DFT results

formula & system & theory & final N_vac(As) & final N_vac(Ga) & final N_vac(In) & final N_int + N_off-site + N_antisite & number of atoms that replaced another atom of the same element & distance between the initial and final positions of the primary knock-on atom (PKA) [Å] \\
\hline
InGaAs2 & recoiling In atom, CuAu-ordered zinc blende structure, bonded to 4 As, 144-atom cell at 0 K, kicked along [-0.52 -0.3 1], 24° from pointing at a bonded neighbour, on a line that passes 1.1 Å from the As atom 2.4 Å ahead, one trajectory after a recoil of 17.2 eV & r2SCAN molecular dynamics & 1 & 0.00 & 0.00 & 3 & 0.00 & 0.6 \\